Calculations on rocksalt-structured Al0.83Sc0.17N with substitutional In at a cation fraction of 2.08% (stress-free, one quasi-random Al39Sc8InN48 cell) with r2SCAN+rVV10 (remark: the same calculation in HSE06 missed its lab check) yield a computed energy band gap (counting any defect levels) of 2.6 eV.